* a-InGaZnO₄ at a low density of 5.53 g/cm³, O atom (bonded to 2 Ga and 1 Zn; 3.26 Å from the defect) at an O vacancy (charge +2; the missing O was bonded to 1 In, 2 Ga and 1 Zn; nearest metals In at 2.4 Å, Ga at 2.5 Å, Zn at 2.5 Å, Ga at 2.7 Å and Ga at 3.3 Å): r²SCAN (remark: not checked against measurements; a learned potential made the glass; without the cell's charged background, about 0.2 eV higher per unit of positive charge; with the core hole its sign may differ) initial-state O 1s binding-energy shift (relative to its element's mean in the defect-free film) 0.31 eV, initial-state O 1s binding-energy shift (relative to the same atom without the defect) -0.21 eV